Calculated properties

According to hybrid DFT (HSE06), Tl3VSe3S (space group No. 160) (remark: doubtful) has an electron band mass of 1.44 m₀. At the DFT (r2SCAN) level, MgGa2Te4 (space group No. 82) shows an electron band mass of 0.43 m₀. At the DFT (PBEsol) level, SnGeSeTe (space group No. 160) (remark: doubtful: the gap is so narrow that the bands may be inverted) shows an electron band mass of 0.12 m₀. According to DFT (LDA), NaBaP (space group P-62m) has an electron band mass of 0.30 m₀. According to DFT (PBEsol), MgAu2O4 (space group No. 88) (remark: doubtful: two programs disagree under PBEsol) has an electron band mass of 4.24 m₀. According to hybrid DFT (HSE06), Zn2SnTe2Se2 (space group P2) (remark: doubtful) has an electron band mass of 0.25 m₀. According to DFT (LDA), Sc2InYN4 (space group No. 12) has an electron band mass of 0.42 m₀. According to DFT (PBEsol), BaSrCl4 (space group No. 166) (remark: doubtful) has an electron band mass of 0.38 m₀.